| Compound | Space group | System | Method | Remark | Result |
|---|---|---|---|---|---|
| aqueous-phase Si–N bond cleavage by H2O in the silicon nitride model cluster Si(OH)3-NHSiH3 | - | 1 further explicit water, in pure water, associative path | PBE0-D3(BJ)/SMD//B3LYP-D4 | this method missed its lab check; in ωB97M-V/SMD it lies below a neighboring minimum, so is no barrier from that side | Gibbs energy of the second transition state relative to the separated reactants (Si-N breaks, 25 °C) 31.0 kJ/mol |
| thermal ALD of molybdenum films on Mo(111) from MoF6, with HCOOH as the second reactant | - | doses: 10 Pa for 2 s then 100 Pa for 10 s, with 5 s purges | a mean-field microkinetic model on RPBE//rev-vdW-DF2 (worse than guessing on published processes) | this model missed its lab check; saturation is unsure, as dense layers rebuild the surface; no growth of Mo, with solid MoF3 favoured; that may be false, as this functional puts deposition too far uphill | net Mo growth per cycle (100 °C) 0.00 atoms/nm² |
| amorphous In-Zn oxide (In:Zn = 1:5) | - | O atom (of a hydroxyl; neighbours Zn at 1.93 Å (which has 4 O), Zn at 1.93 Å (4 O); H at 1.022 Å; 1.02 Å from the defect) at interstitial H (charge -1; as a hydroxyl; nearest metals Zn at 2.4 Å, Zn at 2.6 Å, Zn at 2.7 Å, Zn at 2.9 Å and Zn at 3.0 Å) | LAK on r2SCAN geometries | such values missed their lab check; a learned potential made the glass; it may ionize in a larger cell; metals trap two of the electrons, and in HSE06 such forms are almost never as stable as charge +1 | quadrupole coupling C_Q of ¹⁷O -4.44 MHz; field-gradient asymmetry η 0.80 |
| reconstructed bare monoclinic HfO2(001) with 8.5 nm⁻² of O sites then each taken by 2 F | - | recoil ejection of HfF from the surface, kick along the outward normal to the group HfF as a whole, which has 1 Hf-O and 5 Hf-F bonds to the surface and whose Hf lies 1.57 Å below the highest atom, 1.06 nm² cell at 0 K, one trajectory after a recoil of 6.349 eV, the departing fragment being the kicked atoms with any ligands that hung on them, less any that have broken away | r2SCAN molecular dynamics | may be off, as the trajectory didn't conserve energy well | kinetic energy of the departing fragment along the normal (at 310.56 fs) 0.37 eV; kinetic energy of the departing fragment along the normal (at 391.56 fs) 0.36 eV |
| pristine AlN (10-10) facet | - | C atom (in C2H5; bonded to 3 H and C) of reacted GaEt3 (split into C4H10Ga (on Al and N) and C2H5 (on Al)), coverage 1.08 per nm² | r2SCAN on r2SCAN+rVV10 geometries | other products may be lower | Bader charge of C (ground state) -0.06 e; Bader charge of C (with the core hole, counting its charge) -1.11 e; adsorbate's gain of Bader electrons with the core hole (which overstates the charge transfer) 0.15 |
| metathesis reaction NbH3F2 + SiH4 → NbH4F + SiH3F in the gas phase | - | - | CCSD(T)//ωB97X-D3(BJ) | not checked against measurements; the saddle lies below the separated products; its basis overbinds saddles with such heavy atoms, so the barrier is probably too low | activation enthalpy at 298 K (from separated reactants, singlet path) 85.1 kJ/mol |
| oxidative addition reaction MoI4 + CH4 → MoH(CH3)I4 in the gas phase | - | - | CCSD(T)//ωB97X-D3(BJ) | the same calculation in ωB97M-V missed its lab check on activation energies; its basis overbinds saddles with such heavy atoms, so the barrier is probably too low | activation enthalpy at 298 K (from separated reactants, singlet path) 181.2 kJ/mol |
| ordered AlSb0.75As0.25 | P-43m, No. 215 | bismuth replacing aluminum, an ordered alloy, in the growth that favours it most, with chemical potentials relative to the elements of 0 eV for Bi and -0.45 eV for Al | r2SCAN+rVV10 with HSE06 band edges | the defect may not keep this charge in a larger cell; not checked against measurements | formation energy with Fermi level at valence band top (charge -1) 3.20 eV |
| the gas-phase dissociation Mo(CO)(PMe3)⁻ → Mo(PMe3)⁻ (as loosely held pieces) + CO | - | - | ωB97M-V//ωB97X-D3(BJ) | not checked against measurements; a ground state's spin is unsure; spin-contaminated | dissociation energy at 0 K 1.49 eV |
| zinc-blende AlAs | F-43m | vacancy of As next to interstitial H, charge 0, atom: Al with 1 H at 1.84 Å and 3 As at 2.43 to 2.53 Å, 1.8 Å from the defect | r2SCAN | the vacancy's electrons may be shared out unevenly | Bader charge of Al (ground state) 1.97 e; change in the Bader charge of Al (from the perfect crystal) -0.02 e |
| rock salt GaN with Li on 16.7% of the cation sites and Nb on 16.7% of the cation sites | - | stress-free, one quasi-random Ga32Li8Nb8N48 cell | LDA | the same calculation in HSE06 missed its lab check | computed band gap (counting any defect levels) 1.18 eV |
| isolated Cr adatom on Rh(110) | - | - | r2SCAN+rVV10 | this method missed its lab check on metal adatoms; the slab's magnetism may be an artefact | adsorption energy from the free atom (negative if bound) -3.782 eV |